Simulation summary

Compound  Space group  Method  Isotropic shear modulus μ (Hill approximation) [GPa]  Modulus of elasticity (Hill average) [GPa]  Elastic stiffness constant C11 [GPa]  Elastic stiffness constant C12 [GPa]  Elastic stiffness constant C13 [GPa]  Elastic stiffness constant C33 [GPa]
Ga7N5P2  R3m, rhombohedral  PET-OMat-S (machine-learned potential)  70.44  176.9  214.1  67.48  62.73  279.5